| formula | case | method | remark | 1-standard-deviation spread of the In 3d XPS chemical shift over the 7 sites at which that atom is indium [eV] | 1-standard-deviation spread of the Zn 2p XPS chemical shift over the 15 sites at which that atom is zinc [eV] |
|---|---|---|---|---|---|
| amorphous InGaZnO4 quenched at 3 K/ps | nearest metal to an H on metal at interstitial H (charge -1) | HSE06 ΔSCF on r²SCAN geometries | not checked against measurements; a learned potential made the glass; most sites include a lasting rearrangement of the glass; most sites probably have a lower form | 0.33 | 0.22 |